Simulation summary

* amorphous Ta$_{2}$O$_{5}$ surface with an OH density of 4.7 nm⁻², bis(cyclopentadienyl)dihydridomolybdenum adsorbed, simulation cell cross-section 1.27 nm²: r²SCAN+rVV10 (remark: one patch of a glass that a learned potential made; the slab has a lower form) minimum interatomic distance between H of the adsorbed molecule and Ta of the substrate surface 2.21 Å, q$_{Bader}$ of the adsorbed molecule 0.10 e